monoclinic HfO2 (P2_1/c), lanthanum–hydrogen complex (La_Hf–H_i), charge -1, spin 1/2, about C1 symmetry, nucleus: Hf with 7 O at 2.04 to 2.24 Å, 5.64 Å from the atom with the most spin / HSE06 (remark: hardly checked against measurements for such a metal; this charge is never the stable one; the orbital term is left out, and may be large; the isotropic part lacks core polarization) / principal ¹⁷⁷Hf hyperfine value (smallest in size): 13.2 MHz / principal ¹⁷⁷Hf hyperfine value (middle in size): 14.1 MHz / principal ¹⁷⁷Hf hyperfine value (largest in size): 14.5 MHz